Computed values

Calculations on TiV<sub>2</sub>WN<sub>4</sub> (Pmm2, No. 25) with DFT (PBE) yield a longest W–X distance (X = first-shell neighbor) of 2.124 Å.
Calculations on ZnS (zinc monosulfide) (P3m1, No. 156) (-2.4% biaxial strain in the (0001) plane) with Stillinger-Weber (force field) yield an energy difference ΔE with respect to the unstrained lattice of 10.05 meV/atom and a mean in-plane stress σ<sub>∥</sub> (positive = tensile) of -4.058 GPa.
With DFT (PBEsol), we obtain for HfTi<sub>5</sub>N<sub>6</sub> (P2/m, No. 10) a formation energy per atom of -1.94 eV atom⁻¹.
With DFT (PBEsol), we obtain for CdMg<sub>4</sub>S<sub>3</sub>Se<sub>2</sub> (R3m, No. 160) a harmonic average of the effective mass of holes over crystal directions of 0.574 mₑ.